Simulation summary

crystal	symmetry	method	E_f [eV per atom]
SrLu2O4	Cmcm	r²SCAN	-3.60
Cs3Ti2Cl9	P6_3/mmc	r2SCAN+U+rVV10	-2.17
Na3Fe2SbO6	C2/m	r2SCAN+U	-1.79
RbGaCr2O8	C2/m	r²SCAN	-1.97